Calculated properties

Crystal, Space group, System, Functional, Remark, Result
NaF2, -, freestanding sheet, hybrid DFT (HSE06), doubtful: this k-mesh is coarse for a metal, WF 6.81 eV
CdZnSe2, P-4m2, -, DFT (r2SCAN), doubtful: it includes the strain energy of another functional's geometry, ΔE (vs. R3m phase) -12.97 meV per atom